Calculated properties

- InN2STi4 (P-6m2), substitutional cadmium impurity at the indium site, 1 in 4: GGA-PBEsol ΔE_sub 0.24 eV